First-principles data

| Formula | Space group | System | Functional | Remark | Result |
|---|---|---|---|---|---|
| BaSrTi<sub>2</sub>O<sub>6</sub> | Fm-3m | +2.4% equibiaxial strain in (110), other strain components zero | rigid-ion Morse (force field) | - | strain energy per atom 16.89 meV atom⁻¹; half-trace of the in-plane stress tensor (compression negative) 8.534 GPa |
| Fe2Tl | Cmmm | - | PET-OMat-S (machine-learned potential) | not the ground state | ω<sub>max</sub>(Γ) of the simulation cell 239.8 cm-1 |